{"compound": "interfacial Si in the Rh(111)/N-TiN(111) coincidence interface (N-terminated TiN)", "system": "A = 1.00 nm² per solute, coincidence lattice of 16:13 surface meshes, azimuthal rotation 13.9°, TiN strained by -0.4% and -0.4%", "method": "DFT (r2SCAN)", "remark": "not checked against measurements; an idealized interface, with no sites tried inside the TiN", "energy change on moving the solute from a substitutional site in bulk Rh to the most stable segregation site [eV]": -0.26}
{"compound": "Mo + Re system (two neutral atoms in free space)", "system": "collision: head-on, energy: CM frame, electronic state: lowest found", "method": "scalar-relativistic ωB97M-V", "remark": "not checked against measurements; lacks spin-orbit coupling, which matters here", "distance of closest approach r0 at E = 1 eV [angstrom]": 1.738, "distance of closest approach r0 at E = 3 eV [angstrom]": 1.663, "distance of closest approach r0 at E = 10 eV [angstrom]": 1.529, "distance of closest approach r0 at E = 30 eV [angstrom]": 1.366, "distance of closest approach r0 at E = 100 eV [angstrom]": 1.151}
{"compound": "zinc-blende gallium monoarsenide", "space_group": "F-43m, No. 216", "system": "Si at the As position, charge state -1", "method": "DFT (r2SCAN)", "remark": "such values missed their lab check; one k-point can split like atoms by about 0.3 eV", "initial-state As 3d core-level shift (CLS) in binding energy vs. pristine bulk, mean over 11 atoms 4.0 Å from the defect centre [eV]": -0.27}
{"compound": "amorphous multicomponent oxide with In, Ga and Zn cations in a mole ratio of 2:3:1", "system": "O atom (bonded to 2 In, 1 Ga and 1 Zn; 3.70 Å from the defect) at an O vacancy (charge 0; the missing O was bonded to 1 In, 1 Ga and 1 Zn; nearest metals Ga at 1.4 Å, Zn at 2.0 Å, In at 2.0 Å, In at 3.3 Å and Zn at 3.4 Å)", "method": "DFT (r2SCAN)", "remark": "such values missed their lab check; a learned potential made the glass", "C_Q (e²qQ/h) of ¹⁷O [MHz]": -3.42, "quadrupolar asymmetry": 0.52}